{"formula": "NiLaBaSbO6", "sg": "Cm, monoclinic", "case": "at 4 GPa", "xc": "PBEsol", "net moment [μB/atom]": 0.2}
{"formula": "Fe3As2O8", "sg": "P-1, triclinic", "case": "+1% biaxial strain in the (001) plane", "xc": "PBEsol", "net moment [μB/atom]": 0.9}
{"formula": "Sn2AuAgCe2", "sg": "P3m1, trigonal", "xc": "PBEsol", "net moment [μB/atom]": 0.3}
{"formula": "Cr2FeSrO8", "sg": "P-3m1, trigonal", "case": "-1% uniaxial strain along [11-20]", "xc": "mTASK", "net moment [μB/atom]": 0.3}
{"formula": "Sn2Cu3Co3", "sg": "Amm2, orthorhombic", "xc": "WC", "net moment [μB/atom]": 0.2}
{"formula": "Al2RhFe", "sg": "P4/mmm, tetragonal", "xc": "SCAN+rVV10", "net moment [μB/atom]": 0.3}
{"formula": "Sn2NiMgO6", "sg": "R3, rhombohedral", "case": "spins alternating (0001) planes", "xc": "PBEsol", "net moment [μB/atom]": 0.0}
{"formula": "InCoMn2N", "sg": "P4/mmm, tetragonal", "xc": "r2SCAN", "net moment [μB/atom]": 1.4}
{"formula": "MnGa2BiO8", "sg": "Cmmm", "xc": "r2SCAN", "net moment [μB/atom]": 0.2}
{"formula": "Co3Ag4Cu5", "sg": "P3m1", "xc": "HSE06", "net moment [μB/atom]": 0.5}
{"formula": "Co2PdFe9", "sg": "P4/mmm", "xc": "PBEsol", "net moment [μB/atom]": 2.3}
{"formula": "GaCr", "sg": "Fd-3m, cubic", "xc": "r2SCAN", "net moment [μB/atom]": 0.0}